DFT results

Calculations on perovskite YGaO3 in Pnma with r²SCAN yield a volume of 11.0 Å³/atom. With r²SCAN+rVV10, we obtain for Cs2Sc2Sb2S in I4/mmm a volume of 33.4 Å³/atom. Calculations on a statistically disordered mixed crystal of Mo$_{0.95}$Ru$_{0.05}$S$_{2}$ in R3m with r²SCAN+rVV10 yield a volume of 18.1 Å³/atom. With r²SCAN, we obtain for a statistically disordered mixed crystal of Ni$_{3}$Ge$_{0.5}$Fe$_{0.5}$ in Pm$\bar{3}$m a volume of 11.0 Å³/atom. Calculations on a statistically disordered mixed crystal of Y$_{2.167}$Sc$_{3.833}$WO$_{12}$ in R$\bar{3}$ with r²SCAN yield a volume of 12.1 Å³/atom. With r²SCAN, we obtain for a statistically disordered mixed crystal of Ag$_{3}$Sn$_{0.5}$Sb$_{0.5}$ in Pmmn a volume of 19.1 Å³/atom. With r²SCAN+rVV10, we obtain for a statistically disordered mixed crystal of Ge$_{0.75}$Pd$_{0.25}$S in Pnma (remark: The cell didn't keep the structure that is given, since its atoms moved up to 1.0 Å from their sites, so its values are those of a distorted form) a volume of 19.9 Å³/atom. With r²SCAN, we obtain for Li8TaNb7O24 in R3 a volume of 10.6 Å³/atom.